Hf4CoGa3 in Pmm2 by BEEF-vdW -> DOS within ~0.2 eV of E<sub>F</sub> 0.631 states/eV per atom
La<sub>2</sub>Ni<sub>2</sub>In in P4/mbm, no. 127 by PBEsol -> DOS within ~0.2 eV of E<sub>F</sub> 0.657 states/eV per atom
B2 InTe by MS0 -> DOS within ~0.2 eV of E<sub>F</sub> 0.631 states/eV per atom, avg. Fermi velocity v<sub>F</sub> 7.982 10⁵ m/s
HfZrAsP in P-6m2 by TM -> DOS within ~0.2 eV of E<sub>F</sub> 0.243 states/eV per atom
CoPd<sub>2</sub> in C2/m, no. 12, spin polarisation off by HSE06 -> DOS within ~0.2 eV of E<sub>F</sub> 0.811 states/eV per atom
Rh<sub>5</sub>GaP in P4/mmm, no. 123 by PBEsol -> DOS within ~0.2 eV of E<sub>F</sub> 0.756 states/eV per atom, Hill shear modulus 92.61 GPa, Hill Young's modulus E<sub>H</sub> 246.8 GPa, second-order elastic constant C<sub>11</sub> 340.6 GPa, second-order elastic constant C<sub>12</sub> 194.9 GPa, second-order elastic constant C<sub>13</sub> 198.4 GPa
Ni<sub>3</sub>AgSn<sub>2</sub>Sb in Cm, no. 8 by PBEsol -> DOS within ~0.2 eV of E<sub>F</sub> 0.464 states/eV per atom
Ir<sub>7</sub>Al in I4/mmm, no. 139, same cell size and shape as Ni<sub>7</sub>Al by r2SCAN -> DOS within ~0.2 eV of E<sub>F</sub> 0.484 states/eV per atom